Calculations on MgPtF6 [R-3] with r2SCAN meta-GGA yield a mass density of 5.64 g/cm³, an energy relative to competing phases of -85 meV atom⁻¹ and an atomization energy per atom of 4.01 eV/atom.
With r2SCAN meta-GGA, we obtain for LiTiO(PO4) [Pna21] a mass density of 2.61 g/cm³, an energy relative to competing phases of 60 meV atom⁻¹ and an atomization energy per atom of 5.76 eV/atom.
With r2SCAN+rVV10, we obtain for CeZrSb [P4/nmm] a mass density of 7.13 g/cm³, an energy relative to competing phases of 20 meV atom⁻¹, an atomization energy per atom of 5.27 eV/atom and a density of states at the Fermi level of 0.60 per eV per atom.
Experiment gives SrSn (Cmcm) a density of 5.02 g/cm³ (CrB type, X-ray diffraction). With r2SCAN meta-GGA, we obtain for SrSn [Cmcm] a mass density of 4.91 g/cm³, an energy relative to competing phases of -77 meV atom⁻¹, an atomization energy per atom of 3.32 eV/atom and a density of states at the Fermi level of 0.37 per eV per atom.
Calculations on SrRhGe [Pnma] with r2SCAN meta-GGA yield a mass density of 5.89 g/cm³, an atomization energy per atom of 4.41 eV/atom and a density of states at the Fermi level of 0.299 per eV per atom.
With r2SCAN meta-GGA, we obtain for SrLu2O4 [Fd-3m] a mass density of 7.51 g/cm³, an energy relative to competing phases of 39 meV atom⁻¹ and an atomization energy per atom of 6.71 eV/atom.
Calculations on Pt2Tl2Ga [P-3m1] with r2SCAN meta-GGA yield a mass density of 13.24 g/cm³, an atomization energy per atom of 3.91 eV/atom and a density of states at the Fermi level of 0.435 per eV per atom.
With DFT (PBE), we obtain for SrZrSb [I4/mmm] a mass density of 5.59 g/cm³, an energy relative to competing phases of 104 meV atom⁻¹, an atomization energy per atom of 4.20 eV/atom and a density of states at the Fermi level of 0.95 per eV per atom.